| formula | case | theory | remark | top-contact Schottky barrier for electrons minus that of the stoichiometric contact [eV] |
|---|---|---|---|---|
| zero-bias junction of FE Hf0.5Zr0.5O2(001) (Pca2_1) with Ti-terminated TiN(111) on both sides | 8 cation planes thick, ordered alloy, rock-salt TiN strained to fit the film, abrupt single-domain model, polarization counted from cubic fluorite, with Sc in place of all the outermost cations and 1/2 O removed for each outermost cation at its top interface, polarized away from the top interface | TASK on r²SCAN+rVV10 geometries | not checked against measurements; the film became distorted at an interface; the reference film became distorted at an interface | 1.07 |